Computed values

Al3 Cu2 Pd1 Zr3 in P31m, no. 157 | PBEsol | near-Fermi-level density of states (DOS, window half-width ≈ 0.4 eV): 0.561 states/eV per atom
Rb1 Te1 in Pbam, no. 55, Ba replacing Rb, on 1 of 16 sublattice sites | PBEsol | substitution energy E_sub: -0.8 eV